Calculated properties

YV4Fe8 (I4/mmm), Mn substituting for V, 1 in 8 / r²SCAN (remark: doubtful) / density of states within about 0.4 eV of the Fermi level: 0.736 states/eV per atom / spin polarisation near the Fermi level: -1.38 % / net spin moment of the cell: 24.16 μB / largest spin moment on one atom: 2.548 μB
monoclinic TaW2Mo4 (#8), (010) facet, 7.9 Å film / r²SCAN / surface energy: 3.77 J/m2
orthorhombic SrRhAuGa2 (#67) / N12 / density of states within about 0.4 eV of the Fermi level: 0.401 states/eV per atom
trigonal Cr3WMo2C6 (#156) / HSE / energy of formation: 0.22 eV/atom
hexagonal Zr2MoB6 (#191), point defect Ti_{Zr}, 1 in 12 / HSE (remark: doubtful: the cells may be in different spin or electronic states, so their differences needn't come from the stated change) / net spin moment of the cell: 4.407 μB
tetragonal K2MnCl4Br2 (#139), point defect Re_{Mn}, 1 in 4 / DD-RSH-CAM / calculated gap between filled and empty levels: 1.694 eV / net spin moment of the cell: 12 μB / largest spin moment on one atom: 3.800 μB
tetragonal BaGaAlS4 (#125), point defect Ga_{Al}[0], 28-atom cell, from the pure elements / r2SCAN+D3(BJ) / defect formation energy: 1.11 eV
cubic TiNbMoCu (#216) / GGA-PBEsol / density of states within about 0.4 eV of the Fermi level: 0.897 states/eV per atom
Sn2PtS6, point defect V_{S}[0] (next to 1 Pt and 2 Sn) in a sheet, 27-atom cell / HSE12 (remark: doubtful) / electron affinity: 4.41 eV
Rh2PdZn3 (P4/mmm), neutral Zn vacancy (8-fold site), 24-atom cell, from the pure elements / r²SCAN / defect formation energy: 3.00 eV
tetragonal CaMgGa2 (#123), point defect Pb_{Ga}, 1 in 16 / r²SCAN / density of states within about 0.4 eV of the Fermi level: 0.317 states/eV per atom
monoclinic Sn4Ge6S2TeSe7 (#6) / MVS / calculated band gap: 0.00 eV
monoclinic Ge5Se6 (#12), point defect V_{Ge}[0] (site 3 of 3), 33-atom cell, Ge-rich / PET-OMat-S (machine-learned potential) / defect formation energy: 0.86 eV
trigonal Ba2PdSn6 (#164), (10-10) facet, 17.8 Å film / HSE (remark: doubtful: it includes the strain energy of another functional's geometry) / surface energy: 0.35 J/m2
TaMo3Si2Ge6 (Pm), neutral Mo vacancy (next to 7 Ge and 2 Si), 24-atom cell, from the pure elements / r²SCAN / defect formation energy: 3.09 eV
Ti2NiB2 (P4/mbm), Cu substituting for Ni, 1 in 8 / PET-OMat-S (machine-learned potential) / substitution energy: 0.79 eV